Calculated properties

MnFe3Ge8 (C222), +1% uniaxial strain along [010]
functional: PET-OMat-S (machine-learned potential)
strain energy per atom: 0.900 meV/atom
σ$_{uniaxial}$ (tensile > 0): 1.956 GPa